{"compound": "MgZr2N", "space_group": "#166", "method": "DFT (r2SCAN)", "average volume per atom [A^3/atom]": 18.1}